## rhombohedral TiNb3O6 (#148)
r2SCAN+U results
bulk modulus: 164 GPa

## Zr15WO32 (I-42m)
r2SCAN results
formation energy: -3.59 eV/atom

## orthorhombic Bi2MoO6 (#64), (111) face
band alignment in G0W0 (on r2SCAN's bands) results
remark: a learned potential puts a cut that couldn't be used 0.08 J/m² lower; the crystal distorts in a learned potential
ionisation energy by G0W0: 6.94 eV
electron affinity by G0W0: 5.93 eV
margin for making hydrogen at pH 7 by G0W0: -1.91 eV
margin for making oxygen at pH 7 by G0W0: 1.69 eV
limiting margin for splitting neutral water by G0W0 at the most stable face: -1.91 eV

## orthorhombic Sr3Bi5 (#43)
RPBE results
adsorption energy of O by RPBE: -0.09 eV
adsorption energy of CO by RPBE: -0.33 eV
adsorption energy of O less that of CO by RPBE: 0.24 eV

## AgInSe2 (R-3m), (10-17) surface
r2SCAN results
surface energy: 0.33 J/m2

## tetragonal Ta2Se (#129), scheme: MBD-FI, parts: layers
HSE06 without dispersion (on r2SCAN+D4's structures) results
exfoliation energy in HSE06 without a dispersion term: 1.7 meV/Å²

## HfFeAl (Amm2), (100) surface
r2SCAN results
surface energy: 1.94 J/m2

## Mg2Pt3Si (R-3m)
r2SCAN results
bulk modulus: 166 GPa

## Hf5Ge4 (Pnma), interstitial C
r2SCAN results
binding energy of one added C atom: -1.28 eV
volume that one added C atom takes up: 6.6 Å³
change of the cell's net moment with one C atom added: 0.00 μB

## antifluorite Na2S, interstitial H
the study of a defect in DD-RSH-CAM (with r2SCAN+rVV10's lattice and size correction) results
defect's acceptor level by DD-RSH-CAM, above the valence-band top: 3.42 eV
defect's deepest level by DD-RSH-CAM, from the nearer band edge: 1.57 eV
interstitial hydrogen's donor level below the conduction-band bottom, by DD-RSH-CAM: 1.57 eV
formation energy of interstitial H⁺ at the valence-band top, from H2 gas, by DD-RSH-CAM: -1.33 eV

## BiTiRuO6 (P312)
r2SCAN results
bulk modulus: 149 GPa

## tetragonal Ni5Zn2Si (#139)
r2SCAN results
magnetic moment: 0.00 μB/atom

## rhombohedral Mg4ZnSe5 (#160)
r2SCAN results
shear modulus: 19 GPa
Young's modulus: 51 GPa

## Ra2Ge (Fm-3m)
r2SCAN results
volume: 46.9 Å³/atom

## tetragonal LaZn3Si (#107)
PBEsol results
density: 6.63 g/cm³
energy above competing phases: -5 meV/atom
states at Fermi level: 0.28 per eV per atom

## Cu9Ag (Pmmm), (110) surface
r2SCAN results
surface energy: 1.42 J/m2

## cubic Cd3ZnSe4 (#215), neutral Zn vacancy
r2SCAN results
change of the net moment by a vacancy: 0.00 μB

## rhombohedral PrAgGa2 (#166), (01-12) face
RPBE results
adsorption energy of C by RPBE: 2.49 eV

## orthorhombic InGaS3 (#36)
r2SCAN results
density: 4.03 g/cm³
energy above competing phases: -8 meV/atom
cohesive energy: 3.62 eV/atom

## cubic MgS (#216)
r2SCAN+rVV10 results
hole self-trapping energy: 0.20 eV
depth of the self-trapped hole's level: 0.81 eV

## hexagonal UCoSn (#189), (11-21) face
RPBE results
adsorption energy of N by RPBE: -1.93 eV

## triclinic Ca16N8SeF7 (#2)
HSE06 results
density: 3.05 g/cm³
energy above competing phases: 66 meV/atom

## monoclinic Mg6Pt5Cu (#10)
r2SCAN results
density: 10.63 g/cm³
energy above competing phases: 16 meV/atom
cohesive energy: 4.33 eV/atom
states at Fermi level: 0.22 per eV per atom

## tetragonal Fe2B (I4/mcm), (110) surface
RPBE results
surface energy: 2.69 J/m2